crystal & symmetry & case & theory & remark & WF [eV] & experiment \\
\hline
Ti2MoAl & Fm-3m & (110) surface, 8.9 Å film & PBEsol & - & 4.46 & - \\
N5 Ti4 Zr1 (100) surface & No. 12 & 13.1 Å slab & BLYP & - & 3.22 & - \\
ilmenite NiTiO₃ (0001) surface & No. 148 & 4.5 Å slab & PBEsol & doubtful & 2.21 & - \\
S1 Se1 Ta1 & - & 2D form & LDA & doubtful & 5.81 & - \\
B-phase VO₂ (001) surface & - & 6.2 Å slab & revPBE & - & 4.14 & VO2 (P21/c): work function = 4.81 eV \\
NaLiTi2O4 & C2/m & (010) surface, 4.4 Å film & PBEsol & - & 2.52 & - \\
VCrAs2 & Pmc21 & (010) surface, 12.3 Å film & PBEsol & - & 3.45 & - \\
Se1 V1 (10-10) surface & No. 194 & 12.7 Å slab & PBEsol & - & 4.58 & - \\
Au1 La1 (010) surface & No. 63 & 22.7 Å slab & r2SCAN & - & 2.72 & - \\
Mg1 Zr1 (11-20) surface & No. 166 & 10.6 Å slab & r2SCAN+rVV10 & - & 3.47 & - \\
P1 Pd3 & - & (010)-oriented film, thickness ≈ 7 Å, Pt substituted for the outermost Pd & PBEsol & - & 5.35 & - \\
In1 Se4 Ta4 Te4 (001) surface & No. 216 & 16.8 Å slab & PBEsol & - & 4.68 & - \\